Calculated properties

According to ωB97X-V, the post-reactive complex for MoOCl₄ + Zn(C₂H₅)₂ → MoO(C₂H₅)Cl₃ + Zn(C₂H₅)Cl (ligand exchange, gas phase) (calculated as a singlet) has a Hirshfeld group charge Q of the atoms originating from the first reactant of -0.25 e.
At the ωB97X-D3(BJ) level, an intermediate of the gas-phase oxidative addition MoCp(CO)(NO) + CH4 → MoH(CH3)Cp(CO)(NO) (singlet, with both the old and the new bonds) shows a Hirshfeld group charge Q of the atoms originating from the first reactant of -0.08 e.
According to ωB97X-D3(BJ), the gas-phase adduct of Ru(C₆H₆) with CH₃OH preceding oxidative addition to form RuH(C₆H₆)(CH₃O) (triplet state) has a Hirshfeld group charge Q of the atoms originating from the first reactant of -0.16 e and a fragment spin population of reactant 1 of 1.95.